Computed values

Within HSE06 ΔSCF on r2SCAN+rVV10 geometries, a C atom (in C4H12N2Sb; bonded to 3 H and N; 1.2 Å above the adsorbate-free surface's top heavy atom) of the adsorbed product of the step O-H* + Sb(NMe2)3 → O-Sb(NMe2)2* + HNMe2 on hydroxylated monoclinic HfO2(-111) surface (2.3 terminal OH/nm², 2.3 bridging OH/nm²) (at a coverage of 0.76/nm²) (remark: its lab check passed, but had no case like this; the product may have lower forms; less sure, as electrons probably drifted into a level that the hole pulls down) is found to have a C 1s BE (vs. E_vac of the adsorbate-free surface, one-point calibration to experiment) of 290.44 eV. Within HSE06 ΔSCF on r2SCAN+rVV10 geometries, a C atom (in a molecule with no bond to the surface; bonded to 2 H, N and C) of intact adsorbed (3-aminopropyl)triethoxysilane on β-Si3N4(0001) surface with 6.0 NH2 and 6.0 NH groups per nm² (at a coverage of 0.67/nm²) (remark: its lab check passed, but had no case like this) is found to have a C 1s BE (vs. E_vac of the adsorbate-free surface, one-point calibration to experiment) of 290.01 eV. Within HSE06 ΔSCF on r2SCAN+rVV10 geometries, a C atom (in CH3; bonded to 3 H, and to Si of the surface) of reacted GaMe3 (split into C2H6ClGa (with Cl from the slab, with no bond to the surface) and CH3 (on Si)) on (101) facet of SiO2 in the α-cristobalite phase capped with 4.9 Cl per nm² (at a coverage of 0.61/nm²) (remark: its lab check passed, but had no case like this; other products may be lower) is found to have a C 1s BE (vs. E_vac of the adsorbate-free surface, one-point calibration to experiment) of 289.67 eV. Within HSE06 ΔSCF on r2SCAN+rVV10 geometries, a C atom (bonded to H, 2 C and Co; one of 5 alike) of intact adsorbed CoCp(CO)2 on bare Ge(100), with buckled dimers (p(2×2)) (coverage 0.78 per nm²) (remark: its lab check passed, but had no case like this; less sure, as electrons probably drifted into a level that the hole pulls down) is found to have a C 1s BE (vs. E_vac of the adsorbate-free surface, one-point calibration to experiment) of 290.42 eV.